{"compound": "SrCrO2", "space_group": "P4/mmm, #123", "system": "fixed SrCuO2 cell", "method": "DFT-r2SCAN", "remark": "doubtful", "bulk modulus K [GPa]": 147}
{"compound": "Fe3Pd4Si", "space_group": "I4/mmm, #139", "method": "PET-OMat-S (machine-learned potential)", "remark": "not the ground state", "bulk modulus K [GPa]": 140}
{"compound": "ZrTi3Bi2P2", "space_group": "P3m1, #156", "method": "PET-MAD-S 1.6 (machine-learned potential)", "bulk modulus K [GPa]": 105}
{"compound": "MnNi3Te2Se2", "space_group": "Cmm2", "method": "DFT-PBEsol", "bulk modulus K [GPa]": 57}
{"compound": "SrLa2Se2F4", "space_group": "I4/mmm, #139", "system": "fixed SrLa2S2F4 cell", "method": "SevenNet-0+D3(BJ) (machine-learned potential)", "bulk modulus K [GPa]": 96}
{"compound": "Ti6PdPt", "space_group": "Pm-3, #200", "method": "EAM (force field)", "bulk modulus K [GPa]": 128}
{"compound": "La2Cu3Sn6", "space_group": "I4mm", "method": "PET-OMat-S (machine-learned potential)", "bulk modulus K [GPa]": 65}
{"compound": "vanadyl phosphate", "space_group": "P4/nmm, #129", "system": "initially P4/nmm", "method": "DFT-HSE06", "remark": "doubtful: it relaxed to a cell whose proportions differ from the given one's by over 8%", "bulk modulus K [GPa]": 47}